First-principles data

Q: What does DFT-PBEsol give for B-tantalum pentoxide?
A: The hole mass (harmonic mean over directions) is 3.866 m_e.

Task: estimate the optB88-vdW result for HfSnSe4 [P-3m1] (-1.6% biaxial strain in the (0001) plane) (remark: doubtful: the gap is so narrow that the bands may be inverted).
Answer: hole mass (harmonic mean over directions) 0.268 m_e

Q: What does DFT-PBE give for GaSc2BN4 [Pm] (remark: doubtful)?
A: The hole mass (harmonic mean over directions) is 0.984 m_e.

Task: estimate the DFT-PBE result for ordered Al₀.₅In₀.₅N [P4/mmm] (at p = 3 GPa).
Answer: hole mass (harmonic mean over directions) 0.425 m_e

Task: estimate the DFT-PBE result for AlGaO₃ [R3c].
Answer: hole mass (harmonic mean over directions) 1.553 m_e

Q: What does DFT-PBEsol give for Al₃As₂Sb [I-4m2]?
A: The hole mass (harmonic mean over directions) is 0.209 m_e.

Task: estimate the PW91 result for MgNiO₂ [R-3m] ((0001) plane strained biaxially by +2.4%, remaining dimensions unchanged) (remark: doubtful).
Answer: hole mass (harmonic mean over directions) 4.410 m_e

Q: What does r2SCAN+D3(BJ)-ATM give for ordered Hf₀.₂Zr₀.₈O₂ [R-3m]?
A: The hole mass (harmonic mean over directions) is 0.718 m_e.

Task: estimate the vdW-DF-cx result for ZnTlGaO₄ [R3m] (uniaxial strain ε = -1% along [11-20]) (remark: doubtful).
Answer: hole mass (harmonic mean over directions) 0.577 m_e

Q: What does r2SCAN+D3(BJ) give for HfSnS₄ [P-3m1]?
A: The hole mass (harmonic mean over directions) is 0.918 m_e.

Task: estimate the DFT-PBE result for ordered PbS₀.₄Se₀.₆ [R-3m] (+1.5% [11-20] uniaxial strain, lateral dimensions fixed) (remark: doubtful).
Answer: hole mass (harmonic mean over directions) 0.147 m_e

Task: estimate the DFT (LDA) result for CdZnCl2Br2 [Cm] (+3% biaxial strain in the (100) plane).
Answer: hole mass (harmonic mean over directions) 1.429 m_e

Q: What does DFT-PBEsol give for SnSiGe₂O₈ [P-1] (+1% equibiaxial strain in (001))?
A: The hole mass (harmonic mean over directions) is 1.503 m_e, the energy relative to the unstrained cell is 2.256 meV/atom and the mean in-plane stress, positive in tension is 3.488 GPa.

Q: What does DFT (LDA) give for Rb₂LiSbI₆ [Fm-3m] (remark: doubtful)?
A: The hole mass (harmonic mean over directions) is 0.751 m_e.

Task: estimate the PBE+D3(BJ) result for ordered In₀.₅Ga₀.₅N [Cm].
Answer: hole mass (harmonic mean over directions) 0.162 m_e

Q: What does DFT-PBE give for PbAs₂S₄ [Pnma] (uniaxial strain ε = -1.5% along [001])?
A: The hole mass (harmonic mean over directions) is 0.838 m_e, the energy relative to the unstrained cell is 0.579 meV/atom and the uniaxial stress, positive in tension is -0.497 GPa.